Relaxed structures from a DFT study of these cases:
- MoCl5 adsorbed on a full inhibitor layer of octylphosphonic acid (bound by OctPO3H2 → PC8H18O3* + ½ H2; 5.9 per nm²) on bare Mo(110)
- the reaction [C8H17O3P]H* + MoCl5 → [C8H17O3P]MoCl4* + HCl at a full inhibitor layer of octylphosphonic acid (bound by OctPO3H2 → PC8H18O3* + ½ H2; 5.9 per nm²) on bare Mo(110)
- the reaction MoCl5 → MoCl4* + Cl* at a full inhibitor layer of octylphosphonic acid (bound by OctPO3H2 → PC8H18O3* + ½ H2; 5.9 per nm²) on bare Mo(110)
- MoCl5 adsorbed on a full inhibitor layer of octylphosphonic acid (bound by OctPO3H2 → PC8H18O3* + ½ H2; 5.9 per nm²), less one molecule per cell, on bare Mo(110)
- the reaction [C8H17O3P]H* + MoCl5 → [C8H17O3P]MoCl4* + HCl at a full inhibitor layer of octylphosphonic acid (bound by OctPO3H2 → PC8H18O3* + ½ H2; 5.9 per nm²), less one molecule per cell, on bare Mo(110)
- the reaction MoCl5 → MoCl4* + Cl* at a full inhibitor layer of octylphosphonic acid (bound by OctPO3H2 → PC8H18O3* + ½ H2; 5.9 per nm²), less one molecule per cell, on bare Mo(110)

They can include metastable forms and reference structures, such as a clean host or a free molecule. Learned potentials proposed many of the starting structures, and made any amorphous part.

A slab (C64H144Mo88O24P8), relaxed in r2SCAN+rVV10 with the first 44 atoms held:
328
Lattice="12.9631 0 0 -6.1003 11.8623 0 0 0 35" pbc="T T F"
Mo 6.482 0 6
Mo 9.15 0.539 6
Mo 11.819 1.078 6
Mo 1.525 1.618 6
Mo 4.194 2.157 6
Mo 6.863 2.696 6
Mo 9.532 3.235 6
Mo -0.762 3.774 6
Mo 1.906 4.314 6
Mo 4.575 4.853 6
Mo 7.244 5.392 6
Mo -3.05 5.931 6
Mo -0.381 6.47 6
Mo 2.288 7.01 6
Mo 4.957 7.549 6
Mo 7.625 8.088 6
Mo -2.669 8.627 6
Mo 0 9.166 6
Mo 2.669 9.706 6
Mo 5.338 10.245 6
Mo -4.957 10.784 6
Mo -2.288 11.323 6
Mo 0 0 8.223
Mo 2.669 0.539 8.223
Mo 5.338 1.078 8.223
Mo 8.007 1.618 8.223
Mo 10.676 2.157 8.223
Mo 0.381 2.696 8.223
Mo 3.05 3.235 8.223
Mo 5.719 3.774 8.223
Mo 8.388 4.314 8.223
Mo -1.906 4.853 8.223
Mo 0.763 5.392 8.223
Mo 3.431 5.931 8.223
Mo 6.1 6.47 8.223
Mo 8.769 7.01 8.223
Mo -1.525 7.549 8.223
Mo 1.144 8.088 8.223
Mo 3.813 8.627 8.223
Mo 6.482 9.166 8.223
Mo -3.813 9.706 8.223
Mo -1.144 10.245 8.223
Mo 1.525 10.784 8.223
Mo 4.194 11.323 8.223
Mo 11.814 1.087 10.447
Mo 7.62 8.095 10.437
Mo -2.672 8.621 10.43
Mo 0.004 9.163 10.447
Mo 2.668 9.703 10.434
Mo 5.345 10.239 10.45
Mo -2.284 11.337 10.437
Mo 0.388 11.853 10.424
Mo 9.16 0.541 10.463
Mo 1.534 1.624 10.483
Mo 4.179 2.154 10.49
Mo 6.858 2.703 10.456
Mo 9.529 3.244 10.458
Mo -0.757 3.772 10.462
Mo 1.903 4.321 10.498
Mo 4.565 4.843 10.493
Mo 7.242 5.382 10.454
Mo -3.046 5.924 10.453
Mo -0.389 6.467 10.45
Mo 2.288 6.995 10.468
Mo 4.958 7.546 10.478
Mo -4.961 10.8 10.457
Mo 5.334 1.036 12.523
Mo -3.83 9.733 12.482
Mo 8.062 1.565 12.581
Mo 10.633 2.201 12.63
Mo 8.325 4.252 12.606
Mo -1.919 4.915 12.648
Mo 0.695 5.426 12.633
Mo 6.092 6.435 12.561
Mo 8.822 7.005 12.59
Mo -1.594 7.616 12.57
Mo 1.152 8.106 12.603
Mo 3.802 8.621 12.569
Mo -1.072 10.253 12.577
Mo 1.47 10.798 12.576
Mo 4.22 11.282 12.599
Mo 6.855 11.836 12.571
Mo 2.688 0.541 12.734
Mo 0.328 2.662 12.657
Mo 2.996 3.266 12.67
Mo 5.798 3.728 12.659
Mo 3.49 5.915 12.748
Mo 6.533 9.162 12.73
O 6.312 7.759 14.42
O 7.764 0.032 14.492
O 5.547 2.213 14.459
O -1.443 8.898 14.454
O -3.542 10.836 14.474
O 3.032 1.885 14.574
O 3.158 4.804 14.644
O 3.808 7.622 14.598
O 6.919 10.604 14.579
O 8.799 6.761 14.709
O 0.106 2.42 14.84
O 10.517 2.412 14.812
O 0.715 5.425 14.788
O 4.102 11.285 14.819
O -2.087 5.218 14.88
O 0.987 8.314 14.858
H 9.224 3.505 15.091
O 8.603 4.284 15.164
H 5.388 5.403 15.23
H -2.115 11.505 15.239
P 4.367 1.758 15.326
H 8.479 8.235 15.345
P 9.508 5.6 15.4
P 5.129 7.497 15.357
P -4.742 10.457 15.372
P -0.4 8.453 15.489
H 1.937 9.282 15.466
P 2.721 11.374 15.472
H 11.249 0.094 15.584
P 11.784 2.178 15.631
P 1.951 5.001 15.572
H -0.578 6.316 15.588
H 1.161 3.039 15.716
O 4.533 0.257 15.791
O 5.343 6.052 15.974
O -4.545 9.023 15.961
O 2.362 9.984 16.073
O 11.771 0.727 16.197
O -0.822 7.097 16.153
O 1.67 3.664 16.334
H 5.443 9.551 16.417
H 1.561 0.62 16.55
H 2.581 7.069 16.556
H -0.104 10.524 16.604
H 9.143 1.535 16.662
H 4.505 3.69 16.673
H -0.821 4.168 16.817
C 5.132 8.57 16.795
C 8.78 0.542 16.936
C 4.369 2.628 16.889
C 2.183 6.132 16.947
C -0.447 9.536 16.913
C -4.748 11.453 16.866
H -3.478 7.243 16.98
C -1.175 3.179 17.111
C 9.348 6.167 17.115
H 4.085 8.688 17.09
H -1.512 9.632 17.149
H 7.713 0.649 17.159
H -5.781 11.458 17.213
H 3.353 2.526 17.276
H 8.28 6.032 17.326
H 1.155 6.347 17.258
H 10.74 3.292 17.405
H 6.393 2.342 17.617
H 7.029 8.051 17.697
H -2.783 11.097 17.713
C 5.366 2.151 17.946
H 0.642 2.343 17.936
H 4.02 5.494 17.884
H 1.352 8.798 17.859
H 4.461 11.642 17.892
H -1.72 5.681 18.016
C 5.979 8.128 17.991
C -3.832 11.013 18.007
H 5.267 1.068 18.085
C 2.967 5.607 18.145
C 0.321 9.029 18.135
H -4.02 9.959 18.239
C 3.421 11.849 18.151
C -0.357 2.62 18.275
C -2.766 5.762 18.31
H 5.664 7.13 18.312
H 2.598 4.612 18.416
H 2.973 10.896 18.446
H -0.129 8.095 18.489
H -0.826 1.703 18.644
H 9.889 4.788 18.705
H 6.183 10.097 18.849
H 0.713 11.008 18.892
H 2.308 1.037 19.047
H 9.836 1.945 18.987
H 0.194 4.563 19.004
H -2.609 7.795 18.98
H 5.308 3.934 19.149
H 3.187 7.533 19.087
C 5.845 9.1 19.16
C 9.479 0.961 19.319
C 5.102 2.864 19.271
C 0.327 10.051 19.266
C -4.068 11.858 19.256
C -0.238 3.635 19.402
C 2.837 6.527 19.35
C -2.879 6.819 19.408
H 4.783 9.214 19.42
H 0.959 0.012 19.487
H 4.031 2.792 19.503
H 8.438 1.108 19.626
H 1.775 6.64 19.611
H -0.706 10.243 19.58
H 9.039 6.906 19.729
H -1.241 3.898 19.754
H 11.341 0.342 20.205
H 6.967 2.389 20.236
H 7.69 8.611 20.151
H 2.187 9.44 20.161
H -2.227 11.351 20.239
H 1.631 3.013 20.273
H 4.668 5.929 20.301
H -0.959 6.401 20.28
C 6.622 8.663 20.396
C 10.301 0.51 20.515
C 5.895 2.327 20.453
C 1.147 9.607 20.47
C -3.298 11.364 20.472
H 5.67 1.261 20.591
C 0.589 3.16 20.585
C 3.606 6.024 20.561
C -1.995 6.541 20.615
H 6.322 7.643 20.672
H -3.577 10.322 20.681
H 3.269 5.009 20.811
H 0.78 8.633 20.82
H 0.23 2.175 20.909
H 3.835 11.399 20.865
H -2.293 5.59 21.075
H -1.701 8.586 21.228
H 10.64 2.481 21.31
H 6.752 10.599 21.325
H 1.476 11.576 21.284
H 0.903 5.111 21.44
H 2.9 1.378 21.516
H 3.799 7.934 21.524
H 5.876 4.139 21.608
C 6.427 9.586 21.592
C 1.114 10.598 21.625
C 2.585 0.347 21.719
C 10.266 1.51 21.662
C 5.609 3.084 21.744
C -2.034 7.638 21.671
C 0.533 4.128 21.759
C 3.468 6.92 21.781
H 5.356 9.667 21.82
H 1.512 0.401 21.945
H 4.529 3.074 21.942
H 0.07 10.757 21.927
H 9.222 1.677 21.955
H -0.516 4.284 22.04
H 2.406 7.013 22.047
H -3.072 7.799 21.987
H 2.976 10.03 22.548
H 12.116 0.931 22.596
H -0.142 7.151 22.577
H 8.244 9.059 22.616
H 7.422 2.505 22.744
H 2.372 3.563 22.726
H 5.311 6.332 22.717
H -1.698 11.619 22.699
C 7.173 9.135 22.841
C 1.924 10.152 22.836
C 11.064 1.069 22.878
C -1.181 7.316 22.891
C -2.768 11.685 22.936
C 6.346 2.532 22.956
C 1.309 3.666 22.982
C 4.25 6.424 22.987
H 6.046 1.489 23.124
H 6.849 8.123 23.117
H -3.09 10.658 23.15
H 10.712 0.082 23.203
H 3.922 5.41 23.247
H 1.586 9.158 23.154
H 0.973 2.661 23.268
H -1.515 6.364 23.323
H -0.86 9.34 23.54
H 8.258 0.25 23.685
H 11.334 3.029 23.717
H -5.656 11.078 23.736
H 3.463 1.709 23.949
H 1.494 5.609 23.878
H 4.44 8.342 23.93
C 10.977 2.045 24.044
H 6.394 4.383 24.041
C -1.217 8.395 23.965
C 6.979 10.073 24.024
C 1.829 11.118 24.009
C 3.156 0.683 24.18
C 6.111 3.341 24.225
C 1.166 4.605 24.172
C 4.121 7.329 24.204
H 5.909 10.162 24.243
H 9.924 2.179 24.316
H -2.259 8.572 24.258
H 0.775 11.229 24.29
H 2.09 0.739 24.434
H 5.038 3.356 24.447
H 0.104 4.702 24.427
H 3.063 7.415 24.479
H 0.649 7.854 24.927
H -0.141 1.451 25.015
H 3.695 10.573 24.971
H 5.009 0.118 25.146
H 5.984 6.749 25.146
H -4.171 9.535 25.077
H 7.953 2.835 25.249
H 3.011 4.057 25.169
C -0.395 8.039 25.195
C 2.636 10.68 25.222
C 11.766 1.588 25.263
C 7.722 9.631 25.275
C 3.942 0.17 25.377
C 6.876 2.807 25.428
C 1.946 4.146 25.395
C 4.925 6.841 25.4
H 11.392 0.631 25.635
H 6.604 1.771 25.641
H 7.363 8.661 25.625
H 2.291 9.714 25.597
H 1.601 3.167 25.736
H 4.581 5.857 25.728
H -0.774 7.132 25.672
H -2.48 11.027 25.661
H -0.411 8.841 25.936
H 2.56 11.404 26.037
H 11.707 2.312 26.078
H 7.599 10.347 26.09
H 3.822 0.819 26.247
H 1.841 4.847 26.226
H 4.843 7.525 26.247
H 6.673 3.396 26.326

A slab (C64H144Mo88O24P8), relaxed in r2SCAN+rVV10 with the first 44 atoms held:
328
Lattice="12.9631 0 0 -6.1003 11.8623 0 0 0 35" pbc="T T F"
Mo 6.482 0 6
Mo 9.15 0.539 6
Mo 11.819 1.078 6
Mo 1.525 1.618 6
Mo 4.194 2.157 6
Mo 6.863 2.696 6
Mo 9.532 3.235 6
Mo -0.762 3.774 6
Mo 1.906 4.314 6
Mo 4.575 4.853 6
Mo 7.244 5.392 6
Mo -3.05 5.931 6
Mo -0.381 6.47 6
Mo 2.288 7.01 6
Mo 4.957 7.549 6
Mo 7.625 8.088 6
Mo -2.669 8.627 6
Mo 0 9.166 6
Mo 2.669 9.706 6
Mo 5.338 10.245 6
Mo -4.957 10.784 6
Mo -2.288 11.323 6
Mo 0 0 8.223
Mo 2.669 0.539 8.223
Mo 5.338 1.078 8.223
Mo 8.007 1.618 8.223
Mo 10.676 2.157 8.223
Mo 0.381 2.696 8.223
Mo 3.05 3.235 8.223
Mo 5.719 3.774 8.223
Mo 8.388 4.314 8.223
Mo -1.906 4.853 8.223
Mo 0.763 5.392 8.223
Mo 3.431 5.931 8.223
Mo 6.1 6.47 8.223
Mo 8.769 7.01 8.223
Mo -1.525 7.549 8.223
Mo 1.144 8.088 8.223
Mo 3.813 8.627 8.223
Mo 6.482 9.166 8.223
Mo -3.813 9.706 8.223
Mo -1.144 10.245 8.223
Mo 1.525 10.784 8.223
Mo 4.194 11.323 8.223
Mo 11.813 1.086 10.447
Mo -2.675 8.62 10.437
Mo 2.667 9.701 10.44
Mo -2.283 11.333 10.438
Mo 0.391 11.855 10.426
Mo 9.161 0.542 10.465
Mo 1.526 1.617 10.462
Mo 4.182 2.151 10.469
Mo 6.864 2.714 10.455
Mo 9.532 3.247 10.454
Mo -0.754 3.774 10.462
Mo 1.894 4.317 10.461
Mo 4.579 4.848 10.469
Mo 7.24 5.393 10.463
Mo 9.914 5.925 10.455
Mo -0.385 6.472 10.45
Mo 2.291 7 10.466
Mo 4.959 7.543 10.502
Mo 7.616 8.091 10.452
Mo 0.006 9.165 10.454
Mo 5.337 10.228 10.467
Mo -4.962 10.798 10.461
Mo 5.331 1.038 12.513
Mo -3.83 9.735 12.489
Mo 8.078 1.574 12.581
Mo 10.642 2.201 12.625
Mo 0.342 2.667 12.646
Mo 3.035 3.204 12.567
Mo 8.336 4.259 12.613
Mo -1.912 4.928 12.624
Mo 0.726 5.42 12.637
Mo 6.064 6.459 12.609
Mo 8.808 7.007 12.608
Mo -1.596 7.614 12.568
Mo 1.167 8.115 12.633
Mo 3.768 8.613 12.638
Mo -1.064 10.256 12.583
Mo 1.463 10.81 12.586
Mo 4.222 11.286 12.605
Mo 6.862 11.844 12.578
Mo 2.696 0.534 12.727
Mo 5.788 3.739 12.652
Mo 3.462 5.838 12.679
Mo 6.554 9.172 12.743
O 5.581 2.276 14.422
O -1.463 8.915 14.426
O 7.789 0.164 14.46
O 6.303 7.848 14.477
O -3.499 10.892 14.48
O 3.059 2.022 14.552
O 6.969 10.655 14.599
O 0.742 5.515 14.748
O 0.141 2.521 14.849
O 10.55 2.477 14.802
O 3.256 5.269 14.84
O 8.791 6.787 14.778
O 3.827 8.233 14.752
O -2.059 5.291 14.873
O 0.948 8.336 14.892
O 4.096 11.35 14.852
H 9.303 3.491 14.992
O 8.649 4.263 15.008
H -2.09 11.616 15.238
P 4.392 1.875 15.304
P 9.495 5.584 15.376
H 8.531 8.303 15.415
P -4.691 10.526 15.394
P 5.118 7.863 15.461
P -0.444 8.487 15.501
H 1.949 9.406 15.505
P 2.709 11.498 15.478
H 11.255 0.19 15.604
P -1.144 2.27 15.633
P 1.937 5.228 15.629
H 4.416 5.855 15.594
H -1.079 6.393 15.583
H 1.231 3.212 15.682
O 4.534 0.382 15.797
O -4.472 9.103 16.01
O 5.061 6.44 16.122
O 2.252 10.151 16.112
O 11.798 0.821 16.204
O -0.94 7.171 16.195
O 1.746 3.824 16.299
H 1.561 0.723 16.513
H 5.695 9.912 16.487
H 4.556 3.831 16.604
H -0.153 10.582 16.575
H 9.165 1.67 16.651
H 2.424 7.265 16.706
C 4.419 2.775 16.846
H -0.858 4.299 16.781
C 8.777 0.689 16.932
C 5.297 8.968 16.863
C -0.507 9.604 16.9
C -4.702 11.56 16.865
H 7.711 0.82 17.148
C -1.179 3.304 17.097
C 2.031 6.307 17.053
H 4.258 9.172 17.146
H -1.575 9.702 17.118
H 7.311 5.322 17.212
C 9.415 5.811 17.167
H -5.729 11.539 17.23
H 3.409 2.683 17.251
H 9.36 6.896 17.307
H 10.732 3.38 17.393
H 0.996 6.48 17.358
H 6.447 2.595 17.578
H -2.61 5.492 17.62
H -2.711 11.338 17.694
H 8.349 4.045 17.82
C 8.204 5.133 17.819
H 7.124 8.323 17.806
C 5.435 2.325 17.895
H 3.871 5.573 17.917
H 1.281 8.896 17.885
H 4.436 11.752 17.899
H 5.409 1.235 18.003
H 0.676 2.615 17.958
C -3.749 11.199 18.005
C 6.07 8.449 18.068
C 0.246 9.126 18.144
C 9.503 0.126 18.157
C 2.841 5.76 18.226
C -0.346 2.819 18.279
H 5.691 7.46 18.346
H -3.871 10.142 18.266
H 2.425 4.8 18.548
H -0.205 8.196 18.508
H 2.929 11.049 18.459
H -0.752 1.877 18.66
H 0.636 11.112 18.88
H 2.202 1.255 18.979
H 9.876 2.077 18.992
H 0.036 4.818 18.975
H 6.273 10.397 18.967
H 5.112 4.068 19.109
H 3.228 7.705 19.054
C 2.085 0.196 19.24
C 5.114 2.98 19.235
C 7.953 5.634 19.238
H 7.825 6.719 19.202
C 9.495 1.102 19.327
C 5.941 9.392 19.258
C 0.242 10.161 19.264
C -0.32 3.864 19.387
C 2.846 6.733 19.393
H 1.037 0.08 19.547
H 4.087 2.712 19.523
H 4.88 9.497 19.525
H 8.463 1.279 19.649
H 6.997 5.23 19.591
H -0.789 10.358 19.573
H -1.344 4.048 19.737
H 1.815 6.914 19.721
H 9.997 5.703 19.938
H 4.038 0.079 20.125
H 7.084 2.895 20.089
H 11.355 0.436 20.179
H 1.591 3.356 20.226
H 7.795 8.875 20.21
H 2.096 9.53 20.16
C 9.028 5.31 20.267
H 4.723 6.137 20.251
C 6.062 2.606 20.363
H 9.149 4.221 20.355
C -3.1 11.727 20.411
C 10.326 0.627 20.51
H 6.075 1.515 20.488
C 6.729 8.933 20.475
C 1.062 9.725 20.473
C 0.552 3.462 20.565
C 3.677 6.245 20.568
H -3.143 10.648 20.614
H 6.428 7.911 20.739
H 0.678 8.765 20.843
H 0.25 2.467 20.917
H 3.345 5.24 20.858
H 3.843 11.522 20.862
H 10.724 2.584 21.308
H 1.46 11.692 21.253
H 0.805 5.44 21.383
H 6.835 10.861 21.419
H 2.725 1.707 21.486
H 5.676 4.356 21.548
H 8.587 6.993 21.521
H 3.94 8.174 21.474
C 8.689 5.907 21.628
C 1.065 10.734 21.614
C 2.676 0.631 21.687
C 10.343 1.618 21.665
C 5.697 3.268 21.685
C 0.49 4.444 21.725
C 6.567 9.833 21.69
C 3.607 7.171 21.772
H 7.702 5.544 21.946
H 0.032 10.929 21.925
H 1.638 0.429 21.982
H 9.312 1.805 21.993
H 4.675 2.983 21.968
H -0.553 4.55 22.046
H 5.509 9.869 21.981
H 2.56 7.284 22.081
H -2.273 5.981 22.411
H 12.218 1.025 22.541
H 7.673 3.203 22.526
H 2.909 10.077 22.518
H 4.638 0.536 22.555
H 2.392 3.959 22.611
H -4.495 9.384 22.583
C 9.704 5.613 22.722
H 5.488 6.612 22.65
C 3.607 0.294 22.844
C 6.652 2.923 22.818
H 9.808 4.528 22.847
C 1.875 10.284 22.825
C 11.175 1.163 22.856
C 1.339 4.021 22.916
C 7.409 9.388 22.877
H 6.667 1.835 22.964
C 4.435 6.694 22.955
H -2.51 11.073 23.026
H 7.164 8.349 23.13
H 10.831 0.174 23.187
H 1.054 3.004 23.216
H 4.124 5.68 23.234
H 1.479 9.33 23.196
H 8.395 0.387 23.583
H -1.487 3.118 23.689
H 1.486 5.97 23.81
H -5.541 11.307 23.831
H 3.287 2.111 23.938
H -3.734 7.329 23.921
H 4.615 8.626 23.863
C 11.127 2.135 24.027
H 6.301 4.693 23.979
C 1.883 11.304 23.956
C 3.27 1.034 24.132
C 6.31 3.609 24.134
C 1.213 4.952 24.113
C 9.33 6.247 24.057
C 7.239 10.265 24.11
C 4.334 7.611 24.165
H 0.849 11.519 24.249
H 10.082 2.273 24.331
H 2.242 0.797 24.427
H 5.288 3.34 24.428
H 0.161 4.997 24.418
H 8.34 5.887 24.358
H 6.194 10.226 24.441
H 3.286 7.673 24.483
H -1.647 6.384 24.91
H -3.758 9.911 24.946
H 3.717 10.652 24.913
H 5.245 0.98 25.016
H 0.044 1.579 24.955
H 8.296 3.569 24.995
H 3.125 4.475 25.021
H 6.253 7.108 25.038
C 11.953 1.688 25.225
C -2.625 5.967 25.162
C 2.675 10.853 25.175
C 4.22 0.708 25.275
C 7.28 3.261 25.253
C 2.068 4.519 25.297
H -2.495 4.892 25.316
C 5.202 7.166 25.333
C -4.805 9.873 25.257
H 7.301 2.183 25.437
H -1.89 11.501 25.504
H 11.608 0.722 25.601
H 1.778 3.523 25.643
H 7.952 8.856 25.598
H 2.262 9.932 25.595
H 4.906 6.175 25.688
H -1.07 2.408 26.044
H 2.67 11.611 25.96
H 1.972 5.208 26.138
H -2.937 6.405 26.112
H -4.922 10.543 26.113
H 3.954 1.247 26.186
H 7.012 3.755 26.19
H 5.13 7.858 26.175
